Calculated properties

crystal  symmetry  functional  result
Ni7GeP2  No. 139  r2SCAN  magnetic moment 0.05 μB per atom
Mg3ZnSn3  No. 65  r2SCAN  reflectance (450 nm) 70 %; reflectance (550 nm) 68 %; reflectance (633 nm) 76 %; reflectance (650 nm) 79 %